Calculated properties

We ran HSE06@PBE on MgZn7S6Se2 (P3m1) and found that its calculated energy gap is 2.6 eV.